Calculations on ordered InP0.5As0.5 [P3m1, no. 156] with DFT-PBEsol yield an atomic volume of 26.6 Å^3/atom.
With DFT (LDA), we obtain for TiGaSb [Fdd2, no. 43] ((010) in-plane biaxial strain of +2.4%, no out-of-plane cell relaxation) a DOS within ~0.2 eV of EF of 0.379 states/eV per atom, an elastic strain energy of 13.62 meV per atom and a ⟨σ∥⟩ (tension positive) of 4.853 GPa.
With DFT-PBE, we obtain for YCo4C [P6/mmm, no. 191] a formation energy of -0.16 eV atom⁻¹.
Calculations on wurtzite-derived β-copper gallium oxide with DFT-PBE yield a formation energy of -1.15 eV atom⁻¹.
Calculations on Na3AgS2 [Ibam, no. 72] with DFT-PBEsol yield a conduction-band effective mass of 0.39 m0.
Calculations on ordered Ga0.5Al0.5Sb [P3m1, no. 156] with DFT-r2SCAN yield an atomic volume of 29.2 Å^3/atom.
With DFT-r2SCAN, we obtain for SrPtZnGa [R3m] a DOS within ~0.2 eV of EF of 0.412 states/eV per atom and an average Fermi velocity of 6.532 10⁵ m/s.
With DFT-PBEsol, we obtain for ordered W0.5Mo0.5O3 [P4cc, no. 103] (-1.5% uniaxial strain parallel to [001]) a computed smallest valence-to-conduction band gap at the same k-point of 0.749 eV.
Calculations on Ga2AlSbAs2 [Cm, no. 8] (biaxially strained by +1% in the (001) plane) with SCAN yield a hole effective mass mh* harmonically averaged over directions of 0.114 m0.
With DFT-PBE, we obtain for Ga2Al2SnO8 [C2/m] (+1% uniaxial strain along [001]) an atomic volume of 11.4 Å^3/atom.
With PBE+U, we obtain for Eu13Mn4Hg7 [R3m, no. 160] a total magnetic moment per atom of 3.40 μB per atom.
Calculations on LiCoMn2O6 [C2/m] with PBE+U yield a maximum site-projected spin moment of 3.170 μB.
With DFT-HSE06, we obtain for ordered AlSb0.5As0.5 [F-43m, no. 216] (remark: doubtful: it includes the strain energy of another functional's geometry) an energy relative to the P-4m2 ordering of 6.889 meV per atom.
With PET-OMat-S (machine-learned potential), we obtain for TlVCSn [P3m1, no. 156] (remark: without LO-TO splitting) an ω_max(Γ) of 797 cm^-1.
Calculations on KAlMo2O8 (potassium aluminum molybdate) [P-3m1, no. 164] (biaxially strained by +1.2% in the (0001) plane) with DFT-PBE yield an elastic strain energy of 2.149 meV per atom and a ⟨σ∥⟩ (tension positive) of 1.909 GPa.
With DFT (LDA), we obtain for Ta5N6 [P63/mcm] (remark: doubtful: it includes the strain energy of another functional's geometry) a formation energy of -1.76 eV atom⁻¹.
Calculations on Sc2TaNbO8 [C2] with MACE-MPA-0 (machine-learned potential) yield a bulk modulus B0 of 145 GPa.
Calculations on TiV [Pm-3m, no. 221] with DFT (LDA) (remark: doubtful) yield a DOS within ~0.2 eV of EF of 2.305 states/eV per atom and an average Fermi velocity of 3.024 10⁵ m/s.
Calculations on Zr2CN [R-3m, no. 166] (biaxially strained by -0.75% in the (0001) plane) with DFT-PBEsol yield an atomic volume of 12.2 Å^3/atom.
With PBE+D3(BJ), we obtain for WMoS4 [P-3m1] (-3% biaxial strain in the (0001) plane, other dimensions held) a mean nearest-neighbor separation of 2.384 angstrom, a minimum first-shell distance around S of 2.379 angstrom and a longest S bond length in the first coordination shell of 2.388 angstrom.
With DFT-r2SCAN, we obtain for Li2MnF6 (lithium hexafluoromanganate(IV)) [P-31c, no. 163] a maximum site-projected spin moment of 2.778 μB.
Calculations on Ni3Ag3Al2 [Pmm2] (+2% biaxial strain in the (001) plane) with DFT-PBE yield a longest Ni bond length in the first coordination shell of 3.029 angstrom and a lattice strain Δd/d0 of the (001) planes of -2.280 %.
Calculations on Ti2Sn3O10 [Cmmm, no. 65] (sheared by +4.5% between the [001] and [010] axes) with rigid-ion Morse (force field) yield an elastic strain energy of 8.128 meV per atom and a shear stress component of 5.108 GPa.
Calculations on inverse spinel magnesium orthostannate [Imma, no. 74] (sheared by +4.5% between the [010] and [001] axes) with DFT-PBE yield an elastic strain energy of 7.154 meV per atom and a shear stress component of 4.262 GPa.
With DFT-PBE, we obtain for CoZr3Ni2Si3 [P3m1, no. 156] (biaxially strained by -1% in the (0001) plane) an atomic volume of 16.6 Å^3/atom.
With DFT-PBEsol, we obtain for Ru2Rh [Cmcm] (-2.4% uniaxial strain along [100], other dimensions held) a DOS within ~0.2 eV of EF of 0.829 states/eV per atom, an elastic strain energy of 15.68 meV per atom and an axial stress under uniaxial loading (tensile positive) of -15.90 GPa.
With rev-vdW-DF2, we obtain for ordered W0.5Mo0.5STe [P3m1, no. 156] an a of 3.348 angstrom, a c-axis lattice parameter of 13.28 angstrom, a ρ of 7.717 g/cm^3, a mean nearest-neighbor separation of 2.532 angstrom, a minimum first-shell distance around W of 2.440 angstrom and a longest W bond length in the first coordination shell of 2.723 angstrom.
Calculations on CuSe (copper(II) selenide) [P4/nmm, no. 129] (biaxially strained by +0.8% in the (001) plane) with PBE+D3(BJ) yield a lowest q = 0 optical phonon frequency ν_opt (minus sign if imaginary) of 108.5 cm^-1.
With DFT-PBE, we obtain for In2O3 [Pbcn] (+1% biaxial strain in the (001) plane) an elastic strain energy of 1.905 meV per atom and a ⟨σ∥⟩ (tension positive) of 2.580 GPa.
With SCAN, we obtain for rhombohedral antimony [R-3m, no. 166] (-2.4% uniaxial strain parallel to [0001]) an elastic strain energy of 2.680 meV per atom and an axial stress under uniaxial loading (tensile positive) of -1.134 GPa.
With DFT-PBE, we obtain for alpha-tungsten carbide (biaxially strained by -1.5% in the (0001) plane) a lattice strain Δd/d0 of the (0001) planes of 0.566 %.
Calculations on TaZrS3Te [P3m1, no. 156] with PBE+D3(BJ) yield a formation energy of -1.11 eV atom⁻¹.